Computed values

the reaction Rh(Cp)* → Rh(cyclo[CCHCHCHCH])* + H* on Rh(211) was studied in rev-vdW-DF2, where its C-H distance in the transition state (breaking bond) equals 1.66 Å, its magnitude of the transition state's imaginary frequency (rigid slab) equals 806 cm-1, its net Bader charge on the adsorbate in the transition state equals -0.11 e and its zero-point correction to the forward barrier equals -0.17 eV.
the dissociation of adsorbed CH3CH(CH3)CHC(CH3)CH3 into adsorbed CH3C(CH3)CHC(CH3)CH3 and H on Ru(10-11) was studied in rev-vdW-DF2, where its C-H distance in the transition state (breaking bond) equals 1.40 Å, its magnitude of the transition state's imaginary frequency (rigid slab) equals 479 cm-1, its net Bader charge on the adsorbate in the transition state equals -0.28 e and its zero-point correction to the forward barrier equals -0.11 eV.
the dissociation of adsorbed CH3CCH into adsorbed CH3CC and H on Mo(111) was studied in rev-vdW-DF2, where its C-H distance in the transition state (breaking bond) equals 1.57 Å, its magnitude of the transition state's imaginary frequency (rigid slab) equals 980 cm-1, its net Bader charge on the adsorbate in the transition state equals -1.57 e and its zero-point correction to the forward barrier equals -0.13 eV.